Calculated properties

Q: What does r2SCAN+rVV10//rev-vdW-DF2 give for SiHN(C(CH₃)(NCH₃))(CH₃) adsorbed on Co/Si-terminated CoSi₂(110) (remark: the same calculation in rev-vdW-DF2 missed its lab check)?
A: The formation energy with CH₄(g), NH₃(g), SiH₄(g) and H₂(g) as reference species is 2.80 eV.

Q: What does LDA give for (Ge, Ti) co-doped monoclinic ZrO₂ (P21/c) with 3.12% Ge and 3.12% Ti on the cation sites (σ = 0, single SQS configuration, Zr₃₀GeTiO₆₄) (remark: not checked against measurements)?
A: The ΔE relative to the polar Pca2_1 phase is -39.7 meV per formula unit.